Calculated properties

Compound & Space group & System & Theory & Result & experiment \\
\hline
intermetallic Pa₃In₄ & P4/mbm & - & r²SCAN & density ρ 10.49 g cm⁻³; cohesive energy (E_coh) 4.17 eV atom⁻¹; DOS(E_F) 1.103 per eV per atom & - \\
intermetallic Hf₂TcIr & Amm2 & - & r²SCAN & density ρ 15.11 g cm⁻³; ΔE vs. competing phases 442 meV/atom; cohesive energy (E_coh) 7.01 eV atom⁻¹; DOS(E_F) 0.75 per eV per atom & - \\
intermetallic AuTl & Fm3̄m & - & r2SCAN+rVV10 & density ρ 13.71 g cm⁻³; ΔE vs. competing phases 70 meV/atom; cohesive energy (E_coh) 3.05 eV atom⁻¹; DOS(E_F) 0.30 per eV per atom & - \\
thallium niobium sulfide Tl₃NbS₄ & I4̄3m & - & r2SCAN+rVV10 & density ρ 6.22 g cm⁻³; ΔE vs. competing phases -39 meV/atom; cohesive energy (E_coh) 4.04 eV atom⁻¹ & - \\
rock-salt argentic oxide & - & - & r²SCAN & density ρ 8.38 g cm⁻³; ΔE vs. competing phases 113 meV/atom; cohesive energy (E_coh) 2.90 eV atom⁻¹; DOS(E_F) 0.66 per eV per atom & AgO (P21/c): density 7.5 g/cm³ (298 K) \\
barium magnesium tin sulfide BaMgSnS₄ & I222 & - & r2SCAN+rVV10 & density ρ 3.55 g cm⁻³; cohesive energy (E_coh) 4.24 eV atom⁻¹ & - \\
Fe3Ge & Pm-3m & - & r²SCAN & density ρ 8.11 g cm⁻³; ΔE vs. competing phases -17 meV/atom; cohesive energy (E_coh) 4.54 eV atom⁻¹; DOS(E_F) 0.35 per eV per atom & - \\
RbAu3Se2 & P-3m1 & - & r²SCAN & density ρ 7.78 g cm⁻³; ΔE vs. competing phases -23 meV/atom; cohesive energy (E_coh) 3.18 eV atom⁻¹ & - \\
CoGaCrS4 & P3m1 & - & r2SCAN+rVV10 & density ρ 3.93 g cm⁻³; ΔE vs. competing phases 83 meV/atom; cohesive energy (E_coh) 4.20 eV atom⁻¹ & - \\
scandium niobium carbide ScNbC₂ & R3̄m & - & r²SCAN & density ρ 5.71 g cm⁻³; ΔE vs. competing phases -39 meV/atom; cohesive energy (E_coh) 7.17 eV atom⁻¹; DOS(E_F) 0.13 per eV per atom & - \\
BaSi₂As₂Te₂ & Cccm & - & r²SCAN & density ρ 4.43 g cm⁻³; ΔE vs. competing phases 138 meV/atom; cohesive energy (E_coh) 3.66 eV atom⁻¹ & - \\
lanthanum cobalt aluminum oxide La₂CoAlO₆ & R3̄ & - & r2SCAN+U & density ρ 6.99 g cm⁻³; ΔE vs. competing phases -1 meV/atom & - \\
RbLuF4 & Cmcm & - & r²SCAN & density ρ 4.75 g cm⁻³ & - \\
CsNaZrO3 & I4mm & - & r²SCAN & density ρ 4.86 g cm⁻³; ΔE vs. competing phases 77 meV/atom; cohesive energy (E_coh) 5.32 eV atom⁻¹ & - \\
rubidium lithium molybdenum oxide Rb₅LiMoO₆ & P4̄m2 & without spin polarization & r²SCAN & density ρ 3.16 g cm⁻³; cohesive energy (E_coh) 3.85 eV atom⁻¹ & - \\
magnesium indium boride Mg₂InB₃ & R3̄m & - & r²SCAN & density ρ 4.18 g cm⁻³; ΔE vs. competing phases 32 meV/atom; cohesive energy (E_coh) 4.19 eV atom⁻¹; DOS(E_F) 0.31 per eV per atom & - \\